First-principles data

Compound	Symmetry	System	Theory	Result
(100) RuCoSi2 surface	P21, #4	4.6 Å thick film	optB88-vdW	DOS near E_F (about ±0.2 eV) 0.932 states/eV per atom; maximum local spin moment 0.000 μ_B
BaTi2Sb2S	P4/mmm	neutral Ti vacancy, 24-atom cell, from the pure elements	PET-OMat-S (machine-learned potential)	formation enthalpy 0.5 eV